First-principles data

| Compound | Space group | System | Theory | Remark | Adsorption energy per H atom relative to ½ H2 (negative = bound, no ZPE) [eV] |
|---|---|---|---|---|---|
| MoSi2 | I4/mmm | freestanding 1.81-nm-thick (110)-oriented thin film, 8 atomic layers, with 5.6 H atoms/nm² adsorbed in an ordered layer on the top face | RPBE on rescaled r2SCAN geometries | not checked against measurements | -0.13 |